ZrI3 (P63/mcm): theory against experiment

### Lattice constant c
| source | value | notes |
|---|---|---|
| r²SCAN+D3(BJ) | 6.538 Å | calculated |
| expt. | 6.659 Å | hexagonal |
| expt. | 6.67 Å | β-TiCl3 type, X-ray diffraction |

### Lattice constant a
| source | value | notes |
|---|---|---|
| r²SCAN+D3(BJ) | 7.351 Å | calculated |
| expt. | 7.25 Å | β-TiCl3 type, X-ray diffraction |
| expt. | 7.285 Å | hexagonal |